r2SCAN run on YP3O9 in C2221, at 300 K finished: four-phonon share of heat-carrying phonon scattering in per cent = 16, Wigner coherence term as a percentage of total κ_L = 19
r2SCAN run on InAsO₄·H₂O in P1̄, at 300 K finished: four-phonon share of heat-carrying phonon scattering in per cent = 8, Wigner coherence term as a percentage of total κ_L = 6
r²SCAN+U run on CaMnTi(PO₄)₃ in Cc, at 300 K finished: four-phonon share of heat-carrying phonon scattering in per cent = 16, Wigner coherence term as a percentage of total κ_L = 51
r2SCAN run on LiHSeO₃ in P2₁2₁2₁, at 300 K finished: four-phonon share of heat-carrying phonon scattering in per cent = 14, Wigner coherence term as a percentage of total κ_L = 19
r²SCAN+rVV10 run on AuSiF₆ in P1̄, at 300 K finished: four-phonon share of heat-carrying phonon scattering in per cent = 13, Wigner coherence term as a percentage of total κ_L = 6
r²SCAN+rVV10 run on ZnS2O6F2 in P-3, at 300 K finished: four-phonon share of heat-carrying phonon scattering in per cent = 10, Wigner coherence term as a percentage of total κ_L = 11
r2SCAN run on Ba₂RuH₆ in Fm3̄m, at 300 K finished: four-phonon share of heat-carrying phonon scattering in per cent = 26, Wigner coherence term as a percentage of total κ_L = 3
r2SCAN run on CaGe(SO₄)₃ in R3c, at 300 K finished: four-phonon share of heat-carrying phonon scattering in per cent = 15, Wigner coherence term as a percentage of total κ_L = 23
r2SCAN run on BaMg₂FeH₈ in P3̄m1, at 300 K finished: four-phonon share of heat-carrying phonon scattering in per cent = 13, Wigner coherence term as a percentage of total κ_L = 5
r2SCAN run on K₂Ca(CO₃)₂ in R3̄m, at 300 K finished: four-phonon share of heat-carrying phonon scattering in per cent = 18, Wigner coherence term as a percentage of total κ_L = 15
r2SCAN run on Li₃VO₄·6H₂O in R3, at 300 K finished: four-phonon share of heat-carrying phonon scattering in per cent = 10, Wigner coherence term as a percentage of total κ_L = 16
r²SCAN+rVV10 run on Ho(OH)₂Cl in P2₁/m, at 300 K finished: four-phonon share of heat-carrying phonon scattering in per cent = 8, Wigner coherence term as a percentage of total κ_L = 4
r2SCAN run on BaB₂S₃O₁₃ in Pnma, at 300 K finished: four-phonon share of heat-carrying phonon scattering in per cent = 8, Wigner coherence term as a percentage of total κ_L = 13
r2SCAN run on Tb2Cu(SO4)2(OH)4 in P21/c, at 300 K finished: four-phonon share of heat-carrying phonon scattering in per cent = 8, Wigner coherence term as a percentage of total κ_L = 11
r²SCAN+U run on MgMnP₄O₁₂ in C2/c, at 300 K finished: four-phonon share of heat-carrying phonon scattering in per cent = 30, Wigner coherence term as a percentage of total κ_L = 25
r2SCAN run on BaGaSnH in P3m1, at 600 K finished: four-phonon share of heat-carrying phonon scattering in per cent = 25
r2SCAN run on KLiPO₃F·H₂O in P2₁/c, at 300 K finished: four-phonon share of heat-carrying phonon scattering in per cent = 13, Wigner coherence term as a percentage of total κ_L = 36
r2SCAN run on Sn₃W(PO₄)₆ in R3, at 300 K finished: four-phonon share of heat-carrying phonon scattering in per cent = 15, Wigner coherence term as a percentage of total κ_L = 37